Simulation summary

Within MACE-MPA-0 (machine-learned potential), NbCo₂Sb (Fm3̄m, no. 225) (remark: without LO-TO splitting) is found to have a maximum zone-center phonon frequency (no LO-TO splitting) of 168 cm-1.